DFT results

barium metatitanate in Amm2, No. 38 (-1.2% biaxial strain in the (100) plane) was studied in revPBE, where its energy relative to the unstrained cell equals 1.387 meV/atom and its mean in-plane stress, positive in tension equals -1.288 GPa.
Within PET-MAD-S 1.6 (machine-learned potential), YSc₅N₆ in Pmmm, No. 47 (+1.6% biaxial strain in the (001) plane) is found to have a volume of 12 Å³/atom.
MnFe2 in Cmmm (+0.5% biaxial strain in the (001) plane) was studied in MEAM (force field), where its energy relative to the unstrained cell equals 0.576 meV/atom and its mean in-plane stress, positive in tension equals 1.531 GPa.
Within GGA-PBEsol, a free-standing 2D crystal of As₄Se₃S₃ (+4% uniaxial strain along a shortest lattice vector) is found to have a transverse strain in the plane of -0.950 %.